DFT results

| formula | case | method | remark | electron affinity χ of the positively poled surface, referenced to the bulk conduction band minimum [eV] | χ (bulk CBM, P⁻ surface) [eV] |
|---|---|---|---|---|---|
| unsupported (101) nanosheet comprising 6 cationic layers of orthorhombic Pca21-HfO₂ | polar axis c, bare | r²SCAN+rVV10 | not checked against measurements; it may have no barrier to the lower form; only metastable; the k-mesh can miss a band edge | 0.78 | 2.86 |